Computed values

Y4SnGeC in Cmcm was studied in DFT (r2SCAN), where its CIE L* equals 74, its CIELAB a* (+ red, − green) equals -2, its b* coordinate in CIELAB colour space equals 8 and its CIELAB chroma C* equals 8.

Within DFT (r2SCAN), orthorhombic SnInAg in Ima2 is found to have a smallest silver–silver separation d_min of 2.90 Å, a minimum silver–indium bond distance d_min of 2.96 Å and a minimum silver–tin bond distance d_min of 2.98 Å.

Within DFT (r2SCAN), orthorhombic GaMg2 in Cmcm is found to have a density of states at the Fermi energy of 0.34 per eV per atom.

Within DFT (r2SCAN), tetragonal Mo2AgSbO8 in I-4 is found to have a silver electric field gradient (V_zz) of -1.64 ×10²¹ V/m², a η of the EFG at Ag of 0.00, an antimony electric field gradient (V_zz) of 0.158 ×10²¹ V/m², a η of the EFG at Sb of 0.00, a magnitude of the Sb quadrupole coupling constant of 2.08 MHz and a Sb NQR frequency ν_NQR (highest line) of 0.624 MHz.

monoclinic Au2NiBa8 in C2/m was studied in DFT (r2SCAN), where its ρλ product along the least favorable axis equals 59.1 ×10⁻¹⁶ Ω m² and its spin polarization of the current equals -12 %.

orthorhombic AgLa2N in Cmcm was studied in DFT (r2SCAN), where its silver electric field gradient (V_zz) equals -12.0 ×10²¹ V/m², its η of the EFG at Ag equals 0.92, its nitrogen electric field gradient (V_zz) equals -0.44 ×10²¹ V/m², its η of the EFG at N equals 0.14, its magnitude of the N quadrupole coupling constant equals 0.218 MHz and its N NQR frequency ν_NQR (highest line) equals 0.171 MHz.

orthorhombic AlNaK2P2 in Ibam was studied in r²SCAN+rVV10, where its Bader partial charge averaged over K sites equals 0.75 e, its Bader partial charge averaged over Na sites equals 0.79 e, its Bader partial charge averaged over Al sites equals 2.09 e and its Bader partial charge averaged over P sites equals -2.19 e.

Within DFT (r2SCAN), monoclinic zinc tantalate in C2/m is found to have an electron effective mass along b of 1.4 m₀, a m_n* at 2° to the bc-plane normal of 2.1 m₀ and a m_e* (2° from [001]) of 3.4 m₀.

Within DFT (r2SCAN), hexagonal Ga3IrRh2Zr3 in P-62m is found to have a 4s-projected electron count per Ga site in the occupied bands of 1.1, a band center ε_4s − E_F of occupied Ga states of -7.00 eV, a 4p-projected electron count per Ga site in the occupied bands of 2.3 and a band center ε_4p − E_F of occupied Ga states of -3.06 eV.

Within r²SCAN+U, monoclinic UK2Br2Cl4 in C2/m is found to have a valence-band hole effective mass at an angle of 18° to the reciprocal axis a* of 18 m₀ and a hole effective mass along [010] of 19 m₀.

Within hybrid DFT (HSE06), rhombohedral GaAg2TlF6 in R-3 is found to have a computed energy gap of 4.46 eV.

Within r²SCAN shifted to the HSE06 gap, KNaTeF6 in P312 is found to have an optical absorption edge at 1 μm⁻¹ (direct transitions only) of 5.29 eV, a computed absorption threshold measured from the band-gap energy of 0.06 eV, an optical absorption edge at 10 μm⁻¹ (direct transitions only) of 5.43 eV, an absorption coefficient at 589 nm from direct transitions of 0.00 per μm and an ideal solar cell efficiency for a 0.5 μm thick absorber with direct absorption only of 0.0 %.

Within DFT (r2SCAN), monoclinic AgPd2Sr2 in C2/c is found to have a plasma energy of 3.40 eV, a root mean square (RMS) electron velocity on the Fermi surface of 6.14 ×10⁵ m/s, a resistivity–mean free path product (ρλ) of 27.3 ×10⁻¹⁶ Ω m², a lowest free-carrier plasma energy of 2.94 eV, a plasma frequency along the direction where it is highest of 3.82 eV and a ρλ product along the best axis of 22.9 ×10⁻¹⁶ Ω m².

CsB9H14 in P-1 was studied in DFT (r2SCAN), where its G equals 3.6 GPa, its elastic modulus equals 9.5 GPa, its Poisson ratio equals 0.32, its density ρ equals 1.68 g cm⁻³, its incompressibility K equals 8.0 GPa and its A_U equals 4.4.

Within DFT (r2SCAN), orthorhombic UGd2N4 in Pbam is found to have an n-type DOS effective mass of 5.8 m₀, an effective density of states in the conduction band at 300 K of 3.5e+20 cm⁻³, an energy of the next same-spin conduction band above the lowest conduction band of 0.00 eV, a hole effective mass m_h* of 1.4 m₀, a m*_DOS,h of 1.4 m₀ and a valence-band effective DOS at 300 K of 4.1e+19 cm⁻³.

Within r²SCAN+rVV10, triclinic C18H24N4O8S2 in P-1 is found to have a volume of 9.3 A^3/atom.